Computed values

Compound  Method  Energy per atom referenced to form 1 in space group P63mc [meV per atom]
15R-ZnS  r²SCAN  0.28